DFT results

## niobium(III) nitride (#187), vacancy-mediated antimony diffusion, on N's site, paired with a vacancy of N, rich limits set by the pure elements or spontaneous vacancies, ignoring other compounds
RPBE on r2SCAN geometries results
remark: the same calculation in r2SCAN missed its lab check; a structure wasn't relaxed in its final electronic state; diffusion in real samples may be far faster
activation energy of diffusion with equilibrium vacancies (Nb-rich): 5.17 eV
activation energy of diffusion with equilibrium vacancies (N-rich): 7.08 eV

## zirconium disilicide (#63), vacancy-mediated scandium diffusion, on Zr's site, paired with a vacancy of Zr, axes c < a < b, rich limits set by the pure elements or spontaneous vacancies, ignoring other compounds
PBEsol on r2SCAN geometries results
remark: the same calculation in r2SCAN missed its lab check; diffusion in real samples may be far faster
activation energy of diffusion with equilibrium vacancies (Zr-rich): 8.83 eV
activation energy of diffusion with equilibrium vacancies (Si-rich): 6.55 eV